First-principles data

Crystal & Case & Functional & Final-state (FS) bond length of the new N–Si bond [Å] \\
\hline
β-Si$_{3}$N$_{4}$(0001) slab with surface densities of 6.0 nm⁻² for Cl and 6.0 nm⁻² for NH & reaction Cl* + Hf(NEtMe)4 → NEtMe* + HfCl(NEtMe)3 (Hf(NEtMe)4 = tetrakis(ethylmethylamido)hafnium), 1.50 nm² supercell & r2SCAN+rVV10 & 1.71 \\